Calculated properties

Calculations on interstitial O near the interface of amorphous HfO2 on amorphous SiO2 (1.3 Å into the amorphous HfO2 from interface 1, bonded to 3 Hf at charge +1, bonded to 1 Hf + 1 Si at charge -2) with r2SCAN meta-GGA (remark: one site in one model; shallow levels aren't counted; includes a wider rearrangement of the stack; the defect moves or rebonds away from this site; its depth differs with its charge) yield a stable charge with the Fermi level at the VBM of amorphous HfO2 of 0.00 e and a stable charge with the Fermi level at the CBM of amorphous HfO2 of -2 e.

With TASK, we obtain for Al on Hf's site near the interface of amorphous HfO2 on amorphous Al2O3 (5.5 Å into the amorphous HfO2 from interface 2, at a site bonded to 6 O) (remark: one site in one model; shallow levels aren't counted) a stable charge with the Fermi level at the VBM of amorphous HfO2 of 1 e and a stable charge with the Fermi level at the CBM of amorphous HfO2 of -1 e.